Computed values

amorphous HfO2 on amorphous In3GaZn2O8, Ga atom (bonded to 3 O at 1.83 to 1.88 Å and 1 N at 1.87 Å; bonded to the added N; 1.0 Å into the amorphous In3GaZn2O8 from the interface) at N on O's site with added H (charge 0; 0.9 Å into the amorphous In3GaZn2O8 from the interface) in a stack by HSE06 hybrid DFT (remark: one small model of the interface) → Ga IAO charge (ground state) 0.97 e